Computed values

## GaN(0001), with three Cl for every four top Ga atoms, one impact of a neutral 25 eV Kr atom, incident along the normal, on a line that passes 1.42 Å from Cl 1.8 Å above the top and 0.16 Å from Ga 0.1 Å below the top, slab at 0 K, at the moment of the greatest force on the projectile
DFT (r2SCAN) results
remark: not checked against measurements; one trajectory, not a mean
E_pot − E_pot(slab at rest, projectile at ∞): 9.80 eV

## Si(111):H (one H per top Si atom) after exchange of 5.2 H per nm² for Br, one impact of a neutral 25 eV Ar atom, normal incidence, b(Br) = 0.73 Å and b(Si) = 0.72 Å, with Br 2.2 Å above the top and Si at it, Ts = 0 K, taken at maximum projectile force
PBEsol on r2SCAN geometries results
remark: not checked against measurements; one trajectory, not a mean
E_pot − E_pot(slab at rest, projectile at ∞): 13.97 eV

## bare a-Al₂O₃ surface, one impact of a neutral 15 eV Ar atom, θi = 0°, aim point 0.1 Å off the centre of the largest gap between the top atoms, impact parameters 0.60 Å to O (1.6 Å below the top) and 1.78 Å to Al (1.7 Å below the top), T = 0 K, at the instant of maximum force on the projectile
DFT (r2SCAN) results
remark: not checked against measurements; one trajectory, not a mean; a learned potential made the glass
E_pot − E_pot(slab at rest, projectile at ∞): 5.60 eV

## bare amorphous InGaZnO4, one impact of a neutral 25 eV H atom, incident along the normal, on a line that passes 0.86 Å from O 2.0 Å below the top and 1.02 Å from Zn 2.0 Å below the top, slab at 0 K, at the moment of the greatest force on the projectile
r2SCAN+rVV10 on r2SCAN geometries results
remark: not checked against measurements; one trajectory, not a mean; a learned potential made the glass
E_pot − E_pot(slab at rest, projectile at ∞): 3.62 eV

## pristine TiN(100), one impact of a neutral 50 eV Ar atom, incident at 75° from the normal, on a line that passes 1.63 Å from N at the top and 1.45 Å from Ti 0.2 Å below the top, slab at 0 K, at the moment of the greatest force on the projectile
RPBE on r2SCAN geometries results
remark: not checked against measurements; one trajectory, not a mean
E_pot − E_pot(slab at rest, projectile at ∞): 3.94 eV

## hydroxylated monoclinic HfO2(001), with 7.6 bridging OH per nm², after adding 7.6 HF per nm², one impact of a neutral 25 eV Ar atom, normal incidence aimed 1.80 Å from H and 0.96 Å from F, these being 0.1 Å above and 0.9 Å below the top respectively, slab at 0 K, at F_max on the projectile
RPBE on r2SCAN geometries results
remark: not checked against measurements; one trajectory, not a mean
E_pot − E_pot(slab at rest, projectile at ∞): 9.89 eV

## bare Mo(110), one impact of a neutral 50 eV Ar atom, incident at 75° from the normal, on a line that passes 1.79 Å from Mo at the top and 1.24 Å from Mo at the top, slab at 0 K, at the moment of the greatest force on the projectile
r2SCAN+rVV10 on r2SCAN geometries results
remark: not checked against measurements; one trajectory, not a mean
E_pot − E_pot(slab at rest, projectile at ∞): 2.77 eV

## monolayer of WSe2, one impact of a neutral 15 eV Ar atom, incident along the normal, aimed at a point 0.1 Å from the highest atom, which is Se, on a line that passes 0.10 Å from Se at the top and 1.81 Å from W 1.7 Å below the top, slab at 0 K, at the moment of the greatest force on the projectile
RPBE on r2SCAN geometries results
remark: not checked against measurements; one trajectory, not a mean
E_pot − E_pot(slab at rest, projectile at ∞): 10.77 eV

## bare (100) face of W, one impact of a neutral 25 eV He atom, impacting along the normal, in-plane distances 1.16 Å and 1.63 Å from two uppermost W atoms, at 0 K, when the force on the projectile peaks
RPBE on r2SCAN geometries results
remark: not checked against measurements; one trajectory, not a mean
E_pot − E_pot(slab at rest, projectile at ∞): 22.56 eV

## Cl-exchanged β-Si₃N₄(0001) (6.0 NH₂ and 6.0 NH per nm², 4.0 NH₂→Cl exchanges per nm²), one impact of a neutral 25 eV Ar atom, incident along the normal, aimed at a point 0.1 Å from the highest Si atom, on a line that passes 0.53 Å from H 0.8 Å above the top and 0.93 Å from N at the top, slab at 0 K, at the moment of the greatest force on the projectile
PBEsol on r2SCAN geometries results
remark: not checked against measurements; one trajectory, not a mean
E_pot − E_pot(slab at rest, projectile at ∞): 5.87 eV

## Cl-passivated 2×1 Ge(100) surface with each dimer atom capped by a single Cl, one impact of a neutral 50 eV Ar atom, incident along the normal, aimed at a point 0.1 Å from the middle of the widest gap between the top atoms, on a line that passes 0.09 Å from Ge 2.6 Å below the top and 1.91 Å from Ge 4.0 Å below the top, slab at 0 K, at maximum force on the projectile
DFT (r2SCAN) results
remark: not checked against measurements; one trajectory, not a mean
E_pot − E_pot(slab at rest, projectile at ∞): 34.37 eV

## free-standing single-layer hexagonal BN, one impact of a neutral 35 eV Ar atom, incident along the normal, on a line that passes 0.71 Å from B at the top and 0.73 Å from N at the top, slab at 0 K, at the moment of the greatest force on the projectile
PBEsol on r2SCAN geometries results
remark: not checked against measurements; one trajectory, not a mean
E_pot − E_pot(slab at rest, projectile at ∞): 15.11 eV

## SiO₂ in the α-cristobalite phase with 4.9 Cl atoms per nm² on its (101) facet, one impact of a neutral 25 eV Ar atom, normal incidence aimed 1.52 Å from Cl and 1.48 Å from Si, these being 1.5 Å above and 0.5 Å below the top respectively, slab at 0 K, at F_max on the projectile
RPBE on r2SCAN geometries results
remark: not checked against measurements; one trajectory, not a mean
E_pot − E_pot(slab at rest, projectile at ∞): 7.31 eV

## bare p(2×2)-reconstructed Si₀.₅Ge₀.₅(100) surface with buckled dimers, one impact of a neutral 50 eV Ar atom, perpendicular impact, aimed 0.68 Å laterally from a Ge atom 4.4 Å beneath the top and 1.25 Å from a Si atom 5.8 Å beneath the top, 0 K slab, at the instant of greatest force on the projectile
RPBE on r2SCAN geometries results
remark: not checked against measurements; one trajectory, not a mean
E_pot − E_pot(slab at rest, projectile at ∞): 33.09 eV